Experimentally, Co2NbAl (Fm-3m) has a saturation moment per atom of 0.338 μB (at 4.2 or 5 K). We ran r²SCAN+rVV10 on Heusler Co2NbAl in Fm-3m and found that its net spin moment is 0.50 μ_B/atom.
We ran GGA-PBE on CePt2B in P6222 and found that its formation enthalpy is -0.86 eV per atom.
When PtIF in Pc is calculated with HSE, the calculated band gap is 1.59 eV.
When Mn6Ge11O28 in P-1 is calculated with r²SCAN+U+rVV10, the formation enthalpy is -1.94 eV per atom.